According to DFT (r2SCAN), MoMn4Ir in F-43m, cubic has a reflectance (450 nm) of 61 %, a reflectance (550 nm) of 63 %, a reflectance (633 nm) of 64 % and a reflectance (650 nm) of 64 %.